DFT results

Compound  Symmetry  System  Method  Remark  Density of states within about 0.4 eV of the Fermi energy [states/eV per atom]
TaW2ReSe8  Pmm2, orthorhombic  -  LDA  -  0.388
TaTi2SnSe8  P2/m, monoclinic  external pressure of 4 GPa  r²SCAN  doubtful  0.298